B3LYP-D4/C-PCM with 12 explicit outer waters gives the [CaF(OH)(H2O)5] species in an aqueous medium (capped trigonal prismatic, singlet) an average Ca–F bond length of 2.306 angstrom, an average Ca–O(hydroxide) bond length of 2.315 angstrom, a mean calcium–oxygen distance for inner-sphere water ligands of 2.509 angstrom, a number of hydrogen bonds donated to outer-sphere water molecules of 10 and a count of accepted hydrogen bonds from outer-sphere water of 8.